compound, space group, method, remark, alloy formation enthalpy from the Fd-3m parent compounds Y2Hf2O7 and Y2Zr2O7 [meV per atom]
Y4Hf3ZrO14, R-3m, DFT-LDA, doubtful: it includes the strain energy of another functional's geometry, 0.202